Simulation summary

[DFT (PBE)] Ni3Pt (space group P-6m2): density = 12.37 g cm⁻³, mean NN distance = 2.509 angstrom, lattice parameter a = 2.642 angstrom, unit-cell parameter c = 8.248 angstrom, mean Pt-site bond distance (CN = 12) = 2.654 angstrom
[DFT (PBE)] Cd2 Mg2 S7 Zn3 (space group R3m): density = 3.632 g cm⁻³, mean NN distance = 2.411 angstrom, lattice parameter a = 3.993 angstrom, unit-cell parameter c = 68.95 angstrom, mean S-site bond distance (CN = 4) = 2.453 angstrom
[DFT (PBEsol)] hcp K: density = 0.914 g cm⁻³, unit-cell parameter c = 7.579 angstrom; vs observed: K (Im-3m): density = 862 kg/m³ (293 K)
[DFT (PBEsol)] Au1 In2 Sb2 (space group C2/c): density = 9.099 g cm⁻³, mean NN distance = 2.836 angstrom, lattice parameter a = 11.79 angstrom, length of lattice vector b = 6.405 angstrom, unit-cell parameter c = 6.511 angstrom, lattice angle β of the conventional cell = 95.80 degrees
[DFT (PBEsol)] ScAlB2N4 (space group P3m1): density = 3.452 g cm⁻³, mean NN distance = 1.668 angstrom, lattice parameter a = 2.922 angstrom, unit-cell parameter c = 9.730 angstrom, mean Sc-site bond distance (CN = 4) = 1.998 angstrom
[DFT (PBEsol)] Li3NbS4 (space group P-43m), +1.5% biaxial strain in the (001) plane: density = 1.798 g cm⁻³, mean NN distance = 2.365 angstrom, minimum first-shell coordination distance d_min of S = 2.266 angstrom, longest S–X distance (X = first-shell neighbor) = 2.538 angstrom, lattice strain perpendicular to the (001) planes = -0.132 %; vs observed: unstrained Li3NbS4 (rock salt): density = 2.92 g/cm³ (powder, mechanochemically prepared, may contain amorphous phase, gas pycnometry)
[DFT (PBE)] NiCoCu2In2 (space group P-6m2): density = 8.909 g cm⁻³, mean NN distance = 2.566 angstrom, lattice parameter a = 4.406 angstrom, unit-cell parameter c = 5.258 angstrom, mean Co-site bond distance (CN = 11) = 2.731 angstrom
[PBE+D3(BJ)] Al2 Te3 (space group P3̄m1): density = 5.451 g cm⁻³, mean NN distance = 2.741 angstrom, lattice parameter a = 3.980 angstrom, unit-cell parameter c = 9.699 angstrom, mean distance between the Te site and its first-shell neighbors = 2.821 angstrom; vs observed: Al2 Te3 (hexagonal): density = 4.5 g/cm³ (298 K)
[PBE+D3(BJ)] 2H beta-GaSe, initially P63/mmc: density = 5.028 g cm⁻³, mean NN distance = 2.459 angstrom, lattice parameter a = 3.770 angstrom, unit-cell parameter c = 15.96 angstrom, min. NN distance for Ga = 2.444 angstrom; vs observed: density = 5.03 g/cm³ (hexagonal), a = 3.759 Å (β (GaS type), β assignment uncertain)
[DFT (PBE)] Cu1 S2 Sb1 (space group C2/c): density = 4.734 g cm⁻³, mean NN distance = 2.328 angstrom, lattice parameter a = 11.88 angstrom, length of lattice vector b = 4.775 angstrom, unit-cell parameter c = 12.63 angstrom, lattice angle β of the conventional cell = 102.2 degrees; vs observed: Cu1 S2 Sb1 (orthorhombic, Pnma): density = 4.98 g/cm³
[DFT (PBEsol)] As3 Ca2 Cd3 (space group P4mm): density = 6.025 g cm⁻³, mean NN distance = 2.906 angstrom, lattice parameter a = 4.189 angstrom, unit-cell parameter c = 10.08 angstrom, mean Cd-site bond distance (CN = 12) = 3.163 angstrom
[DFT (r2SCAN)] Cu (space group I4/mmm): density = 9.158 g cm⁻³, mean NN distance = 2.467 angstrom, lattice parameter a = 2.911 angstrom, unit-cell parameter c = 2.720 angstrom, min. NN distance for Cu = 2.467 angstrom; vs observed: Cu (Fm-3m): density = 8960 kg/m³, or 8.96 g/cm³ (at STP)
[DFT (PBEsol)] Hg5 S3 Se2 (space group R3m): density = 7.763 g cm⁻³, mean NN distance = 2.580 angstrom, lattice parameter a = 4.234 angstrom, unit-cell parameter c = 51.97 angstrom, mean Hg-site bond distance (CN = 4) = 2.596 angstrom
[PBE+D3(BJ)] Ag1 Ga1 O2 (space group P4/mmm): density = 6.748 g cm⁻³, mean NN distance = 2.076 angstrom, lattice parameter a = 3.799 angstrom, unit-cell parameter c = 3.575 angstrom, mean Ag-site bond distance (CN = 4) = 2.608 angstrom
[DFT (PBEsol)] Co2 Ni1 Pt1 (space group P3m1): density = 12.99 g cm⁻³, mean NN distance = 2.457 angstrom, lattice parameter a = 2.595 angstrom, unit-cell parameter c = 8.141 angstrom, mean Pt-site bond distance (CN = 12) = 2.619 angstrom
[DFT (PBEsol)] Al2 As1 In4 P3 Sb2 (space group Cm): density = 4.794 g cm⁻³, mean NN distance = 2.517 angstrom, lattice parameter a = 13.94 angstrom, length of lattice vector b = 4.230 angstrom, unit-cell parameter c = 11.96 angstrom, lattice angle β of the conventional cell = 114.7 degrees